Simulation summary

Crystal & Space group & Case & Method & Remark & Total magnetic moment per cell [μB] & Maximum spin magnetic moment on a single atom [μB] \\
\hline
GaCuI₄ & I4̄, #82 & Va_{Ga}[0] defect, simulation box of 30 atoms & PBEsol & - & 0.998 & 0.136 \\
ordered Si₀.₇₅Ge₀.₂₅C & P4̄3m, #215 & Li_{Ge} defect, on 1 of 4 sublattice sites & PBE & doubtful: the moment doesn't fit the electron count, so bands are partly filled on this k-mesh & 1.89 & 0.180 \\